When a (0 1 0) slab of marcasite-type OsTe2 (9.6-Å-thick slab) is calculated with N12, the surface formation energy is 1.09 J/m².
We ran SevenNet-0 (machine-learned potential) on a (0 0 1) slab of orthorhombic inverse perovskite Sr3SiO (3.5-Å-thick slab) (remark: doubtful) and found that its surface formation energy is 0.53 J/m².
When a (1 1 0) slab of tetragonal BeGeN2 [I-42d, no. 122] (4.4-Å-thick slab) is calculated with r²SCAN, the surface formation energy is 2.42 J/m².
We ran PBEsol+D3 on a (0 1 0) slab of monoclinic Ba5Bi2O2 [C2/m, no. 12] (5.5-Å-thick slab) (remark: doubtful: it includes the strain energy of another functional's geometry) and found that its surface formation energy is 0.60 J/m².
When a (10-10) slab of hexagonal CaMgCu [P-62m, no. 189] (6.5-Å-thick slab) is calculated with SevenNet-l3i5 (machine-learned potential), the surface formation energy is 0.51 J/m².
When a (1 0 0) slab of orthorhombic SrAg4Ge2 [Cmmm, no. 65] (8.8-Å-thick slab) is calculated with GGA-PBEsol, the surface formation energy is 1.03 J/m².
We ran PET-OMAD-S (machine-learned potential) on a (1 1 0) slab of cubic YAuAgIn [F-43m, no. 216] (9.7-Å-thick slab) and found that its surface formation energy is 1.04 J/m².
When a (0 0 1) slab of tetragonal Ta2Pd [P4/nmm, no. 129] (9.3-Å-thick slab) is calculated with PET-MAD-S 1.6 (machine-learned potential), the surface formation energy is 3.10 J/m².
When a (1 0 0) slab of tetragonal BeCd3Te4 [I-42m, no. 121] (15.7-Å-thick slab) is calculated with WC (remark: doubtful: it includes the strain energy of another functional's geometry), the surface formation energy is 0.81 J/m².
When a (0 1 0) slab of orthorhombic NbMo4 [Fmmm, no. 69] (9.0-Å-thick slab) is calculated with PET-MAD-S 1.6 (machine-learned potential), the surface formation energy is 2.80 J/m².
We ran GGA-PBEsol on a (1 0 0) slab of tetragonal InGa3 [I4/mmm, no. 139] (10.2-Å-thick slab) and found that its surface formation energy is 0.62 J/m².
When a (1 1 1) slab of cubic Cs2BiF6 [Fm-3m, no. 225] (21.5-Å-thick slab) is calculated with HSEsol (remark: doubtful: it includes the strain energy of another functional's geometry), the surface formation energy is 0.04 J/m².
We ran r²SCAN on a (1 0 0) slab of tetragonal BaCa [P4/nmm, no. 129] (14.0-Å-thick slab) and found that its surface formation energy is 0.41 J/m².
When the (100) surface of Y2GaSi2 [Immm] (8.0 Å film) is calculated with HISS (remark: doubtful: it includes the strain energy of another functional's geometry), the surface formation energy is 1.40 J/m².
When the (100) surface of TiNi5Cu2 [I4/mmm] (7.2 Å film) is calculated with r²SCAN+rVV10, the surface formation energy is 2.68 J/m².
We ran GGA-PBEsol on the (010) surface of SrZn2F6 [C2/m] (8.0 Å film) and found that its surface formation energy is 0.41 J/m².
When a (10-10) slab of hexagonal Sc3PtGa5 [P-62m, no. 189] (11.4-Å-thick slab) is calculated with r²SCAN, the surface formation energy is 1.59 J/m².
We ran r²SCAN on the (101) surface of MnGaSi [I4/mmm] (8.7 Å film) (remark: doubtful) and found that its surface formation energy is 1.36 J/m².
When a (10-10) slab of hexagonal CoO [P6_3mc, no. 186] (9.3-Å-thick slab) is calculated with r²SCAN (remark: not the ground state; doubtful: it includes the strain energy of another functional's geometry), the surface formation energy is -0.43 J/m².
We ran HISS on a (1 1 0) slab of cubic CsVCl6 [F-43m, no. 216] (7.1-Å-thick slab) (remark: doubtful: it includes the strain energy of another functional's geometry) and found that its surface formation energy is 0.03 J/m².
When a (11-20) slab of rhombohedral Ba4Zn2In [R-3m, no. 166] (8.6-Å-thick slab) is calculated with PET-OMAD-S (machine-learned potential), the surface formation energy is 0.33 J/m².
When the (100) surface of Fe3PtNi3 [I4mm] (5.1 Å film) is calculated with HSE (remark: doubtful: it includes the strain energy of another functional's geometry), the surface formation energy is 1.94 J/m².
When the (10-11) surface of LaMn6Sn4Ge2 [P6/mmm] (12.2 Å film) is calculated with LDA (remark: doubtful: it includes the strain energy of another functional's geometry), the surface formation energy is 1.50 J/m².
We ran r²SCAN on the (101) surface of Nb5Ir4Rh [P4/mmm] (5.6 Å film) and found that its surface formation energy is 2.84 J/m².